Calculated properties

[PBE+rVV10L] In8Te2Se5S, sheet: valence band maximum below the vacuum level = 5.78 eV
[PBE] GeSb₂Te₄, 2D sheet, +2% uniaxial strain along a shortest lattice vector, other dimensions held: valence band maximum below the vacuum level = 4.98 eV